Computed values

PBEsol on r2SCAN+rVV10 geometries run on T-phase (P42/nmc) Hf₀.₅Zr₀.₅O₂ (101) film with 6 layers of metal ions and vacuum on both sides, indexed on a 3.6 × 3.6 × 5.2 Å cell, Hf and Zr in alternate planes, with 2 H2O taken up on each face, doped with 2 N for O and 1 O vacancy per 45 Å² cell, dopants in the outermost cation layer at the face with the higher vacuum level before doping (remark: the same calculation in r2SCAN+rVV10 missed its lab check) finished: dopant E_seg vs. mid-film position (favorable if negative) = -1.190 eV per N